First-principles data

Compound & Space group & System & Method & Remark & Ionization potential (IP) [eV] \\
\hline
rhombohedral RaGa$_2$Br$_6$ & R3, #146 & atomically thin sheet, thickness of 4 layers & mTASK & doubtful & 7.18 \\
tetragonal Zn$_2$OSe & I$\bar{4}$2d, #122 & (110) surface plane, 7.2 Å thick layer & DFT-r2SCAN & - & 5.89 \\
monoclinic Cd$_3$Se$_2$Te & Cc, #9 & (010) surface plane, 3.8 Å thick layer & mTASK & - & 5.57 \\
monoclinic dimagnesium tricarbide & C2/m, #12 & (010) surface plane, 7.0 Å thick layer & DFT-PBEsol & - & 4.17 \\
CsICl6 & R-3m & (11-20) surface, 20.0 Å film & DFT-HSE06 & - & 7.68 \\
orthorhombic strontium trisulfide & Aea2, #41 & (010) surface plane, 4.0 Å thick layer & HISS & - & 5.60 \\
trigonal ordered Cd$_{0.25}$Hg$_{0.5}$Zn$_{0.25}$S & P3m1, #156 & (11$\bar{2}$0) surface plane, 4.0 Å thick layer & DFT-PBEsol & - & 5.78 \\
monoclinic GeSi$_5$ & P2$_1$/m, #11 & (010) surface plane, film thickness: 7.7 Å, termination: H & r²SCAN+rVV10 & - & 4.83 \\
tetragonal C3A & I4/mmm, #139 & (101) surface plane, 3.6 Å thick layer & HISS & - & 7.06 \\
orthorhombic CdVO$_3$ & Pnma, #62 & (100) surface plane, 14.3 Å thick layer & BEEF-vdW & - & 3.90 \\
Ruddlesden–Popper dipotassium nickel tetrafluoride & - & (001) surface plane, 6.5 Å thick layer & sX-LDA & not the ground state & 7.81 \\
monoclinic ordered In$_{0.5}$Al$_{0.5}$P$_{0.5}$Sb$_{0.5}$ & Cc, #9 & (010) surface plane, 8.5 Å thick layer & HISS+SOC & - & 5.62 \\
monoclinic BaAuBiSe$_3$ & P2$_1$/m, #11 & (001) surface plane, 9.1 Å thick layer & TASK & - & 5.16 \\
monoclinic HgTl$_2$SnI$_4$ & C2/m, #12 & (010) surface plane, 11.6 Å thick layer & DFT-r2SCAN & - & 5.49 \\
orthorhombic ordered K$_{0.6}$Na$_{0.4}$I & Immm, #71 & (010) surface plane, 10.3 Å thick layer & HSE12s & - & 6.43 \\
ZrTeS4 & - & sheet & HLE17 & - & 7.67 \\
Na3Ba3AsSb2 & - & (10-10) film, about 7 Å thick (on the ordered crystal's own axes) & DFT-PBEsol & - & 2.96 \\
Y2Zr2O7 & C2/m & (010) surface, 9.4 Å film & r²SCAN+D3(BJ)-ATM & - & 6.02 \\
InRhO$_3$ perovskite & - & (001) surface plane, 10.5 Å thick layer & HSE03 & - & 5.75 \\
orthorhombic rubidium permanganate & Pnma, #62 & (001) surface plane, 7.6 Å thick layer & DFT-r2SCAN & - & 7.73 \\
tetragonal sodium chromate(VI) & I$\bar{4}$2m, #121 & (100) surface plane, 8.3 Å thick layer & r²SCAN+rVV10 & - & 7.18 \\
tetragonal Na$_4$SnSe$_4$ & P$\bar{4}$2$_1$c, #114 & (001) surface plane, 10.9 Å thick layer & TM & - & 5.71 \\
rhombohedral KYTe$_2$ & R$\bar{3}$m, #166 & (10$\bar{1}$0) surface plane, 5.1 Å thick layer & DFT-HSE06 & - & 4.36 \\
Cs$_2$HOCl & - & (010) thin film, approximately 9 Å thick, indexed in the ordered unit cell, with Tl on the outermost Cs sites & HISS & - & 5.79 \\
Ga$_6$Te$_4$SeS & - & atomically thin sheet & DFT (LDA) & doubtful & 5.45 \\
monoclinic Pb$_3$Zn$_2$S$_2$Te$_3$ & Cm, #8 & (010) surface plane, 6.1 Å thick layer & DFT-r2SCAN & - & 5.10 \\
rhombohedral platinum(IV) selenide & R$\bar{3}$m, #166 & atomically thin sheet, thickness of 3 layers & vdW-DF & - & 5.44 \\
IrSbAs & P21/c & (100) surface, 11.6 Å film & DFT-HSE06 & - & 4.98 \\
tetragonal ordered PbSe$_{0.5}$Te$_{0.5}$ & I4$_1$/amd, #141 & (001) surface plane, 9.4 Å thick layer & DFT-PBEsol & - & 4.40 \\
orthorhombic ordered Mg$_{0.5}$Zn$_{0.5}$O & Pna2$_1$, #33 & (100) surface plane, 5.7 Å thick layer & DFT-HSE06 & - & 6.69 \\
monoclinic NaCoNi$_2$O$_6$ & C2/m, #12 & (010) surface plane, 12.5 Å thick layer & LDA+U & - & 6.25 \\
rhombohedral CdIn$_4$As$_4$Se & R3m, #160 & (11$\bar{2}$0) surface plane, 8.6 Å thick layer & DFT (LDA) & - & 5.23 \\